Formula & Symmetry & System & Theory & Remark & Result \\
\hline
β-Si3N4(10-10) with 4.5 NH2 and 4.5 NH per nm², after adsorbing 0.8 HCl per nm² & - & removal of one surface atom as NH3(g), 1.32 nm² cell & RPBE//r2SCAN+rVV10 & not checked against measurements; an upper bound & lowest removal energy found among the sites, with any ligands supplied by the surface 0.93 eV \\
alpha-quartz GeO2 & P3121 & Al on Ge's site, net spin 1 μB at charge 0 and 0 μB at charge -1 & HSE06 hybrid DFT & such values missed their lab check & full width at half maximum of the emission band at 0 K for electron capture at charge 0 0.60 eV; free-to-bound emission linewidth at 0 K (hole capture in charge state -1) 0.42 eV \\